{"compound": "LiMnO2", "space_group": "Pmmn", "system": "double counting: following, bands: pbesol, kelvin: 600", "method": "PBEsol+DMFT at 600 K", "fraction of states at the poorer edge of the gap from a single magnetic species in dynamical mean-field theory [%]": 62}
{"compound": "Ni5O6", "space_group": "C2/m", "method": "r2SCAN+DMFT at 600 K", "fraction of states at the poorer edge of the gap from a single magnetic species in dynamical mean-field theory [%]": 29}
{"compound": "V2SiO4", "space_group": "Imma", "method": "PBEsol+DMFT at 600 K", "fraction of states at the poorer edge of the gap from a single magnetic species in dynamical mean-field theory [%]": 81}
{"compound": "MgVO2", "space_group": "P4/mmm", "system": "double counting: following, bands: pbesol, kelvin: 600", "method": "PBEsol+DMFT at 600 K", "fraction of states at the poorer edge of the gap from a single magnetic species in dynamical mean-field theory [%]": 84}
{"compound": "Mn3F8", "space_group": "P21/c", "system": "double counting: following, bands: r2scan, kelvin: 600", "method": "r2SCAN+DMFT at 600 K", "fraction of states at the poorer edge of the gap from a single magnetic species in dynamical mean-field theory [%]": 84}
{"compound": "h-YMnO3", "space_group": "P63cm", "system": "double counting: following, bands: pbesol, kelvin: 600", "method": "PBEsol+DMFT at 600 K", "fraction of states at the poorer edge of the gap from a single magnetic species in dynamical mean-field theory [%]": 64}